Calculations on an O atom (bonded to 3 Ga at 1.84 to 1.89 Å) (the higher in coupling of 2 such) in amorphous indium-gallium oxide (1:5 In:Ga) (pristine structure from quench run 8) with HSE06 on r²SCAN geometries (remark: such values missed their lab check; a learned potential made the glass) yield a ¹⁷O quadrupole coupling constant (C_Q) of 5.04 MHz.
Calculations on an added chlorine atom in amorphous Ta50C25N25 (single structural model, most stable position, neighboring tantalum atoms at 2.44, 2.55, 2.56 and 2.76 Å, no zero-point correction) with r2SCAN (remark: not checked against measurements; a site's energy may be too low, if the glass itself settled; a most stable site has a host atom moved to another place, and a lower one may have been missed; a learned potential made the glass) yield a dissolution energy per atom from gaseous Cl2 at the most stable site of 0.01 eV.
Calculations on thermal ALD of CuAl2 on Al/Cu-terminated θ-CuAl2(101) from Cu(P(CH3)3)(acac), then Al(CH3CH(CH2)CH3)3 (doses: 10 Pa for 2 s then 100 Pa for 10 s, with 5 s purges, acac: acetylacetonate) with a mean-field microkinetic model on RPBE//rev-vdW-DF2 (worse than guessing on published processes) (remark: this model missed its lab check; growth from the precursor alone may be false; the precursor already loosens a ligand as it lands; the model has no sink for the precursor's carbon, so any that stays limits growth; saturation is unsure, as dense layers rebuild the surface; no growth of CuAl2, with solid Al2O3 favoured; that may be false, as this functional puts deposition too far uphill) yield a net GPC (Al, 100 °C) of 0.00 atoms/nm², a net GPC (Cu, 100 °C) of 0.00 atoms/nm², a net GPC (Al, 400 °C) of 0.00 atoms/nm² and a net GPC (Cu, 400 °C) of 0.00 atoms/nm².
With BEEF-vdW on rev-vdW-DF2 geometries, we obtain for an ordered monolayer of the carboxylic acid C12H22O2 (R-COOH → RCOO* + ½ H2, R = undec-10-enyl) on clean platinum (111) surface (3.75 molecules/nm², 1 per cell) (remark: this kind of calculation missed its lab check; such changes were mostly too negative) a work function difference (coated minus uncoated) of -1.50 eV.
Calculations on Zn2SnO4 (P4122):H_O 3.12%, 1.5×10²¹ cm⁻³ (neutral periodic dopants (3 Zn, 1 Sn neighbours), undoped r2SCAN lattice, 1 site symmetry, no spin-orbit) with r2SCAN (remark: not checked against measurements; the Fermi level is uncertain) yield a height of the Fermi level above the conduction band bottom of 1.068 eV.
Calculations on a Cl atom (bonded to Al, and to Si of the surface) of intact adsorbed AlMe2Cl on bare Si0.5Ge0.5(100) in the p(2×2) buckled-dimer reconstruction (surface coverage 0.82 nm⁻²) with HSE06 ΔSCF on r²SCAN+rVV10 geometries (remark: its lab check passed, but had no case like this; one random arrangement of the alloy; at best metastable, as a reacted form is lower) yield a binding energy E_b of the chlorine 2p3/2 level with respect to the vacuum level of the surface without adsorbates (calibrated to one measured line) of 204.40 eV.
With r2SCAN, we obtain for Sb impurity in trigonal tantalum hemicarbide [No. 164] (element-rich limits at μ_i = μ_i(pure element) or where a vacancy formation energy reaches zero, other compounds neglected) (remark: this method missed its lab check) an activation energy for Ta-vacancy-mediated diffusion at equilibrium under Ta-rich conditions, referenced to the most stable site of 8.49 eV and an activation energy for Ta-vacancy-mediated diffusion at equilibrium under C-rich conditions, referenced to the most stable site of 7.39 eV.
With r2SCAN, we obtain for an O atom (bonded to 3 In; to 4 In without the defect; 3.74 Å from the defect) at interstitial H (charge +1; as a hydroxyl; nearest metals Ga at 2.4 Å, Zn at 2.5 Å, Ga at 2.7 Å, Zn at 2.8 Å and In at 2.9 Å) in amorphous indium gallium zinc oxide with an atomic ratio of In:Ga:Zn = 1:1:2 (remark: not checked against measurements; a learned potential made the glass; without the cell's charged background, about 0.2 eV higher per unit of positive charge; with the core hole its sign may differ) an initial-state oxygen 1s core-electron binding energy minus its mean value in the film without defects of -0.44 eV and an initial-state O 1s core-level binding energy shift relative to the same atom in the defect-free structure of 0.28 eV.
Calculations on a surface W atom (bonded to 10 W, and to 2 C of the adsorbate; 0.1 Å above the adsorbate-free surface's top heavy atom; one of 2 alike) beside the adsorbed product of the step CoCp2 → Co(C5H5)* + C5H5* on bare W(110) surface (surface coverage 0.88 nm⁻²) with RPBE ΔSCF on r²SCAN+rVV10 geometries (remark: its lab check passed, but had no case like this; the product may have lower forms) yield a W 4f7/2 core-level binding energy (CLBE, Fermi-level reference, aligned to one measured peak) of 31.25 eV and a XPS chemical shift of W 4f7/2 from the substrate component of -0.14 eV.
Calculations on Cu substituting for Ta in amorphous Ta50Si20N30 (average over sites) with RPBE on r²SCAN geometries (remark: not checked against measurements; a learned potential made the glass; some hops end in hardly any well; only 1 site gave a value; sites were chosen for an easy hop of the host's atom) yield a ΔQ relative to Ta self-diffusion (ΔE_m − E_b, vacancy mechanism, E_b > 0 for attraction) of -0.90 eV.
Calculations on an O atom (bonded to 1 In and 3 Zn; 2.69 Å from the defect) at an O vacancy with one H 3.7 Å away (charge -1; as H on metal; the missing O was bonded to 1 In and 2 Zn; the metals nearest to the vacant site are Zn at 1.7 Å, In at 1.8 Å, Zn at 1.8 Å, Zn at 3.0 Å and In at 3.4 Å) in amorphous indium-zinc oxide (2:1 In:Zn) with r2SCAN (remark: such values missed their lab check; a learned potential made the glass; it may ionize in a larger cell; metals trap two of the electrons, and in HSE06 such forms are almost never as stable as charge +1) yield a ¹⁷O quadrupole coupling constant (C_Q) of 2.48 MHz and a quadrupole asymmetry parameter η of 0.60.
Calculations on an In atom (bonded to 5 O; 3.55 Å from the defect) at interstitial H (charge -1; as a hydroxyl; nearest metals In at 2.5 Å, In at 2.6 Å, In at 2.8 Å, In at 3.0 Å and In at 3.3 Å) in amorphous indium-gallium oxide (3:1 In:Ga) with r2SCAN (remark: not checked against measurements; a learned potential made the glass; it may ionize in a larger cell; metals trap two of the electrons, and in HSE06 such forms are almost never as stable as charge +1; without the cell's charged background, about 0.2 eV higher per unit of positive charge; with the core hole its sign may differ) yield an initial-state indium 1s core-electron binding energy minus its mean value in the film without defects of -0.31 eV and an initial-state In 1s core-level binding energy shift relative to the same atom in the defect-free structure of 0.09 eV.
Calculations on the Ti_Hf–H_i pair in orthorhombic hafnium oxide [No. 29] (charge -3, spin 1, about C1 symmetry, nucleus: Ti with 7 O at 2.18 to 2.41 Å, part of the defect and with the most spin) with r²SCAN on HSE06 geometries (remark: not checked against measurements; the electron may be partly the host's own; the sign means little, as η is near 1) yield a ⁴⁷Ti QCC of -24.6 MHz.
Calculations on the reaction Mg-O + HF → Mg-F + H-O of one molecule with one Mg-O bond in amorphous MgAl2O4 (at one 2.09 Å bond picked as typical, with the attacked Mg bonded to 4 O, and the leaving O to 2 Al and 2 Mg at angles of 84°, 102° and 129° to the bond) with rev-vdW-DF2 on r²SCAN+rVV10 geometries (remark: the same calculation in r2SCAN+rVV10 missed its lab check on reaction energies; a learned potential made the glass; other bonds change too; the search is unsure in glasses with a metal; the molecule falls apart with no barrier) yield an energy of the product minus that of the free molecule plus the empty glass of -0.69 eV.
With r2SCAN, we obtain for the F_O–V_Ge pair in hexagonal germanium dioxide (in the q = -3 charge state) a Ge Bader charge (one atom, 4.4 Å from the defect center) of 2.50 e, a Ge Bader charge (one atom, 4.5 Å from the defect center) of 2.49 e, an O Bader charge (one atom, 4.5 Å from the defect center) of -1.23 e, an O Bader charge (one atom, 4.6 Å from the defect center) of -1.24 e, a mean Bader charge on 3 O atoms at 4.8 Å from the defect centre of -1.27 e and an O Bader charge (one atom, 5.0 Å from the defect center) of -1.28 e.
With optB86b-vdW on r²SCAN geometries, we obtain for vacancy-mediated migration of W in cubic ruthenium monosilicide [No. 221] (Si-site species + V_Si pair, chemical-potential range cut off by elemental precipitation or spontaneous vacancies, stability against other compounds not imposed) (remark: the same calculation in r2SCAN missed its lab check; may not be converged with the cell's size; an upper bound; diffusion in real samples may be far faster) a Q with thermal equilibrium vacancies (Ru-rich limit) of 2.99 eV and a Q with thermal equilibrium vacancies (Si-rich limit) of 3.59 eV.
Calculations on an O atom (bonded to 3 Ga; 2.68 Å from the defect) at an O vacancy holding one H (charge -1; as H on metal; the missing O was bonded to 3 Ga; nearest metals Ga at 1.6 Å, Ga at 1.7 Å, Ga at 2.2 Å, Ga at 3.2 Å and Ga at 3.3 Å) in amorphous gallium-zinc oxide (5:1 Ga:Zn) with r2SCAN (remark: such values missed their lab check; a learned potential made the glass; metals trap two of the electrons) yield a ¹⁷O quadrupole coupling constant (C_Q) of 6.11 MHz and a quadrupole asymmetry parameter η of 0.04.
Calculations on vacancy-mediated migration of Y in cubic hafnium nitride [No. 225] (occupying the Hf lattice site, associated with a missing Hf atom) with r2SCAN (remark: not checked against measurements) yield a solute–vacancy binding enthalpy at 0 K (positive when the pair is bound) of 0.03 eV.
With r²SCAN+rVV10, we obtain for a C atom (bonded to H, 2 C and Mg; one of 5 alike) of adsorbed MgCp2 (with a ligand detached from its metal) on clean NiSi(010) slab (Miller indices referred to the Pnma cell with b shortest) (surface coverage 0.89 nm⁻²) (remark: the thin slab distorts; the surface is metastable, as it has a lower form; partly dissociated, with a bond stretched by over 18%; at best metastable, as a reacted form is lower) a carbon–hydrogen bond length of 1.08 Å, an interatomic distance between bonded C atoms of 1.42 Å, a carbon–magnesium bond length of 2.36 Å and a Δz above the uppermost heavy atom of the adsorbate-free surface of 4.6 Å.
Calculations on the etch step (*Si)SiF3 → *SiF + SiF2(g) (SiF2 leaving; once the site has reacted with 2 HF) on Si(110), with one H on each top Si atom (1.25 nm² cell) with HSE06-D3(BJ)//r²SCAN+rVV10 (remark: r2SCAN+rVV10 missed its lab check on barriers; a lower path may exist) yield an E_a of 1.88 eV.
Calculations on an In atom (with a share of the trapped electrons; neighbours O at 2.10, 2.15 and 2.34 Å; nearest metal In at 2.91 Å; 3.73 Å from the defect) at interstitial H (charge -1; as a hydroxyl; nearest metals Zn at 2.4 Å, In at 2.5 Å, Zn at 2.6 Å, In at 2.7 Å and Zn at 2.7 Å) in amorphous indium-zinc oxide (1:2 In:Zn) with LAK ΔSCF on r²SCAN geometries (remark: not checked against measurements; a learned potential made the glass; it may ionize in a larger cell; metals trap two of the electrons, and in HSE06 such forms are almost never as stable as charge +1; without the cell's charged background, about 0.2 eV higher per unit of positive charge) yield an In 3d XPS binding energy shift vs. the mean over In atoms in the defect-free film of -0.32 eV.
Calculations on F interstitial near the amorphous Al2O3/amorphous InGaZn4O7 interface (0.3 Å into amorphous Al2O3 from interface 1, bonded to 2 Al at charge +3 and to 1 Al + 1 Zn at charge -1) with HSE06 (remark: one site in one model; a metastable level; the glass itself may hold the carrier; includes a wider rearrangement of the stack; involves a charge at which the stack's own anions bond to each other; the defect moves or rebonds away from this site; not converged with the cell's size; its depth differs with its charge; this method missed its lab check) yield an ε(+3/0) − E_VBM, a-InGaZn4O7 of 0.96 eV, an E_c − E(+3/0), amorphous InGaZn4O7 of 1.51 eV, an ε(+3/0) − E_VBM, a-Al2O3 of 0.83 eV and an E_c − E(+3/0), amorphous Al2O3 of 4.61 eV.
With rev-vdW-DF2, we obtain for the dissociation of Rh(acac)(CO)2* into Rh(CO)2* and acac* on the Rh(100) surface (acac: acetylacetonate) (remark: this method missed its lab check) an E_a from the adsorbed reactant of 1.06 eV and an energy of the activated complex relative to the reactant in the gas phase of -3.03 eV.
With r²SCAN ΔSCF on r²SCAN+rVV10 geometries, we obtain for an O atom (in HO2; bonded to O, and to Zn of the surface; accepting an H bond from O) of reacted H2O2 (split into HO2 (on Zn) and H (on O)) on hydroxylated (0001) slab of wurtzite ZnO (bridging OH: 5.6 nm⁻²) (surface coverage 0.92 nm⁻²) (remark: not checked against measurements; the slab has an unscreened polarization field; other products may be lower) a ΔE_IS(O 1s) relative to O bonded to H and O in gaseous H2O2 of -3.04 eV.